We ran PBEsol on the CoP2 (010) surface (P21/c) (11.1 Å thick film) and found that its ionization potential is 5.01 eV.
We ran PBE on the RuVO4 (010) surface (P21/c) (4.7 Å thick film) (remark: doubtful: it includes the strain energy of another functional's geometry) and found that its surface energy is 0.84 J/m2.
We ran PET-OMat-S (machine-learned potential) on the point defect Be_Ni^0 (12-fold site) in Al2Ni3Be (Cmmm) (24-atom simulation cell, with respect to the elemental phases) and found that its formation energy is 1.08 eV.
We ran PBE on the LaB5C (110) surface (P4mm) (8.8 Å thick film) and found that its density of states at the Fermi level is 0.139 states/eV per atom.
When the dhcp Co (0001) surface (9.9 Å thick film) is calculated with PBE, the magnetic moment is 1.61 μB/atom.
We ran PBEsol on the CoMo (101) surface (P4/mmm) (12.8 Å thick film) and found that its mean distance to the nearest neighbour is 2.527 Å, its distance between the film's outermost nuclei is 10.50 Å and its shortest distance between two atoms is 2.485 Å.
When the (11-20) surface of C7Si (P3m1) (6.6 Å film) is calculated with HSE06 (remark: doubtful: the step to a band edge, which was taken from another method's bands, may not hold here), the ionization potential is 5.22 eV.
When the Sn4Ge3 (001) surface (C2/m) (12.3 Å thick film) is calculated with PBE, the work function is 4.16 eV.
When L11 PtCo (R-3m) is calculated with PBE, the magnetic moment is 1.09 μB/atom. As measured, PtCo (CuAu type, P4/mmm) has a saturation moment per atom of 1 μB (0 K, ordered state).
We ran PET-OMat-S (machine-learned potential) on the point defect V_In^0 in InSc2N3 (Immm) (30-atom simulation cell, with respect to the elemental phases) and found that its formation energy is 4.19 eV.
We ran PBEsol on the (11-20) surface of rhombohedral Sb (R-3m) (4.3 Å film) and found that its density of states within about 0.2 eV of the Fermi level is 0.284 states/eV per atom.
When the tetragonal scheelite VBiO4 (001) surface (I41/a) (8.7 Å thick film) is calculated with HSE03, the electron affinity is 5.00 eV.